formula & case & theory & remark & d(P–C) at the TS (bond formed) [Å] & d(H–C) at the TS (bond formed) [Å] & transition-state interatomic distance of the P–H bond broken in the reaction [Å] & minimum possible magnitude of the imaginary frequency at the saddle point [cm-1] \\
\hline
otherwise H-passivated C(111) diamond surface & reaction PH3(g) → PH2* + H* (dissociative adsorption) at two neighbouring top atoms (bare C and bare C), 0.88 nm² surface cell & r²SCAN+rVV10 & its electronic state is in doubt & 3.92 & 1.84 & 1.49 & 55 \\